Simulation summary

Task: estimate the DFT-PBE result for BaCdOS (R3m) (remark: doubtful: the cell is unstable against strain in DFT).
Answer: elastic constant C11 -273.3 GPa, elastic constant C12 386.4 GPa, elastic constant C13 24.14 GPa, elastic constant C33 64.00 GPa and elastic constant C44 -98.80 GPa